Computed values

With PBEsol + Boltzmann transport, we obtain for fcc Rh(100) roughened by a compact island of about half a monolayer of its own atoms (116 Å² surface cell) (remark: the same calculation in r2SCAN missed its lab check) a fraction of drift momentum lost in surface scattering, 1 - p (0 if specular) of 0.811 and a slope of film resistivity versus inverse thickness per surface, thick-film limit of 5.44 μΩ cm nm.
Calculations on D022 Al3Ti(112) with 16.4 O atoms per nm², deposited at random and annealed (mean of 2 samples, 110 Å² surface cell) with PBEsol + Boltzmann transport (remark: the same calculation in r2SCAN missed its lab check on pure metals) yield a fraction of drift momentum lost in surface scattering, 1 - p (0 if specular) of 0.846, a ⟨Δρ·d⟩ per surface, average over current directions, thick film of 21.34 μΩ cm nm, a surface-scattering contribution to the resistivity–thickness product per surface, thick-film limit, current along [11-1] of 24.79 μΩ cm nm and a surface-scattering contribution to the resistivity–thickness product per surface, thick-film limit, current along [1-10] of 17.89 μΩ cm nm.
Calculations on fcc Al(111) under a thin melt-quenched SiO2 layer (layer of 38 atoms per nm², mean of 2 samples, 111 Å² surface cell) with r2SCAN + Boltzmann transport (remark: this method missed its lab check; a learned potential made the layer) yield a fraction of drift momentum lost in surface scattering, 1 - p (0 if specular) of 0.888 and a slope of film resistivity versus inverse thickness per surface, thick-film limit of 8.41 μΩ cm nm.
With PBEsol + Boltzmann transport, we obtain for clean, flat fcc Cu(210) surface (primitive surface cell) (remark: the same calculation in r2SCAN missed its lab check) a fraction of drift momentum lost in surface scattering, 1 - p (0 if specular) of 0.502, a ⟨Δρ·d⟩ per surface, average over current directions, thick film of 6.38 μΩ cm nm, a surface-scattering contribution to the resistivity–thickness product per surface, thick-film limit, current along [001] of 7.55 μΩ cm nm, a surface-scattering contribution to the resistivity–thickness product per surface, thick-film limit, current along [1-20] of 5.22 μΩ cm nm, a diffuse fraction (1 − p) for the unrelaxed atomic positions, 0 for mirror-like reflection of 0.515 and a slope of film resistivity versus inverse thickness per surface, thick-film limit, if surface scattering were fully diffuse of 12.70 μΩ cm nm.
With r2SCAN + Boltzmann transport, we obtain for fcc Ir(100) with an O coverage of 14.4 atoms/nm², randomly deposited and annealed (mean of 2 samples, 118 Å² surface cell) (remark: this method missed its lab check) a fraction of drift momentum lost in surface scattering, 1 - p (0 if specular) of 0.772 and a slope of film resistivity versus inverse thickness per surface, thick-film limit of 5.72 μΩ cm nm.
Calculations on hcp Ru(0001) with an ordered adlayer of one O atom per two primitive surface cells (p(2×1) pattern, 13 Å² surface cell) with PBEsol + Boltzmann transport (remark: the same calculation in r2SCAN missed its lab check; the layer's order was imposed) yield a fraction of drift momentum lost in surface scattering, 1 - p (0 if specular) of 0.321 and a slope of film resistivity versus inverse thickness per surface, thick-film limit of 2.31 μΩ cm nm.
Calculations on fcc Ir(100) with a thin Si3N4 capping layer generated by melt-quench (layer of 47 atoms per nm², mean of 2 samples, 118 Å² surface cell) with PBEsol + Boltzmann transport (remark: the same calculation in r2SCAN missed its lab check; a learned potential made the layer) yield a fraction of drift momentum lost in surface scattering, 1 - p (0 if specular) of 0.874 and a slope of film resistivity versus inverse thickness per surface, thick-film limit of 6.41 μΩ cm nm.
With r2SCAN + Boltzmann transport, we obtain for bcc W(110) with an ordered adlayer of one O atom per primitive surface cell (primitive surface cell) (remark: this method missed its lab check; the layer's order was imposed; the layer has no moiré or disorder to scatter from) a fraction of drift momentum lost in surface scattering, 1 - p (0 if specular) of 0.076, a ⟨Δρ·d⟩ per surface, average over current directions, thick film of 1.11 μΩ cm nm, a surface-scattering contribution to the resistivity–thickness product per surface, thick-film limit, current along [001] of 1.26 μΩ cm nm and a surface-scattering contribution to the resistivity–thickness product per surface, thick-film limit, current along [1-10] of 0.95 μΩ cm nm.